The (001) surface of Na3Li2Cu5O6F2 (P21/m) was studied in DFT (r2SCAN), where its surface energy equals 0.27 J/m2.
Within r²SCAN+U+rVV10, an O5SeTi(1 2 1) slab (P4/n) is found to have a surface energy of 0.82 J/m2.
Within DFT (r2SCAN), a Mg3Ni2(2 0 1) slab (P4/mbm) (no spin) is found to have a surface energy of 1.04 J/m2.
a Lu2N8Sc4W(0 0 1) slab (Cm) was studied in DFT (r2SCAN), where its surface energy equals 1.22 J/m2.
Within DFT (r2SCAN), a Pd4Sb12Tl(1 0 0) slab (Im-3) is found to have a surface energy of 0.45 J/m2.
an Au2Ta9(0 0 1) slab (I4/mmm) was studied in DFT (r2SCAN), where its surface energy equals 1.67 J/m2.
Within DFT (r2SCAN), a Si16Ta4V3W(1 0 1) slab (P222) is found to have a surface energy of 1.80 J/m2.
Within r²SCAN+rVV10, a BeTe4Zn3(11-20) slab (R3m) is found to have a surface energy of 0.43 J/m2.
The (21-31) surface of Sr4Ga6O12(O2) (R3m) was studied in DFT (r2SCAN), where its surface energy equals 1.07 J/m2.
Within DFT (r2SCAN), a Rh3Sr2(0 1 0) slab (Cmce) is found to have a surface energy of 0.76 J/m2.
a CuMg2Ni3(02-21) slab (R-3m) (no spin) was studied in DFT (r2SCAN), where its surface energy equals 1.71 J/m2.
Within DFT (r2SCAN), a Be3MoN4(1 1 0) slab (Pmn2_1) is found to have a surface energy of 1.06 J/m2.
an Al2GeNiO6(0001) slab (P-3m1) was studied in r²SCAN+U (remark: may be polar), where its surface energy equals 1.29 J/m2.
Within r²SCAN+rVV10, the (213) surface of Ba4GeTe2 (I-42d) (remark: may be polar) is found to have a surface energy of 0.66 J/m2.
Within r²SCAN+rVV10, a ClIPb(1 1 1) slab (P4/nmm) is found to have a surface energy of 0.28 J/m2.
Within DFT (r2SCAN), the (0001) surface of Sc3Ti2B4N3 (P63mc) is found to have a surface energy of 3.02 J/m2.
Within r²SCAN+rVV10, an AlCuHg2Te4(1 0 0) slab (Pmn2_1) is found to have a surface energy of 0.34 J/m2.
Within DFT (r2SCAN), a Co3Si(0 1 0) slab (Pmmm) is found to have a surface energy of 2.52 J/m2.
Within DFT (r2SCAN), the (11-2) surface of Sc3C2 (C2/m) is found to have a surface energy of 1.20 J/m2.
Within DFT (r2SCAN), a C3F6NO2Y9(0 0 1) slab (Cm) is found to have a surface energy of 0.39 J/m2.
a MnNa3O4(1 1 0) slab (Pmn2_1) was studied in DFT (r2SCAN), where its surface energy equals 0.40 J/m2.
a BaBeGeO4(1 0 0) slab (Pna2_1) was studied in DFT (r2SCAN), where its surface energy equals 0.82 J/m2.
Within DFT (r2SCAN), the (110) surface of NaLuSiO4 (Pnma) is found to have a surface energy of 1.19 J/m2.
Within DFT (r2SCAN), the (01-11) surface of NaAg2Te2 (P-3m1) is found to have a surface energy of 0.22 J/m2.
Within DFT (r2SCAN), an Al3MgN5Sn(2 0 -3) slab (P2_1) is found to have a surface energy of 2.01 J/m2.
an As4C12F31IN12(-1 1 2) slab (P1) was studied in r²SCAN+rVV10, where its surface energy equals 0.12 J/m2.
a Bi2O6S(3 1 -1) slab (C2/c) was studied in DFT (r2SCAN), where its surface energy equals 0.47 J/m2.
Within r²SCAN+rVV10, an As4MgSn2Zn(1 1 0) slab (I-4) is found to have a surface energy of 0.78 J/m2.
The (1-13) surface of Ni7Co2O10 (P-1) was studied in r²SCAN+U, where its surface energy equals 1.09 J/m2.
Within DFT (r2SCAN), a CdO7Sn3(-1 4 3) slab (P-1) is found to have a surface energy of 1.17 J/m2.
a Mg2Cu3Si-type Co3GeMn2(0001) slab was studied in DFT (r2SCAN), where its surface energy equals 1.78 J/m2.
Within DFT (r2SCAN), the (112) surface of Be2BPN4 (I-42m) (remark: may be polar) is found to have a surface energy of 2.79 J/m2.